Simulation summary

According to PBE hop and exchange barriers with kinetic Monte Carlo, the Pd(100) surface at 370 K under an incident Pd flux of 0.3 ML/s has an atoms swapped into the seed of 0.0 %.